According to r²SCAN+rVV10, CdBrCl (space group No. 160) has a nearest-neighbour bond length d(Cd–Cl) of 2.66 Å and a nearest-neighbour bond length d(Cd–Br) of 2.76 Å.

At the r²SCAN shifted to the HSE06 gap level, SrEu2V2O8 (space group R-3m) shows a static refractive index n(0) of 2.43, an electronic contribution to the dielectric constant of 5.90, a 589 nm refractive index of 2.99, a long-wavelength refractive-index anisotropy of 0.312, a birefringence value (Δn) at λ = 589 nm of 0.881 and a lowest photon energy with direct absorption coefficient α_dir ≥ 1 μm⁻¹ of 1.73 eV.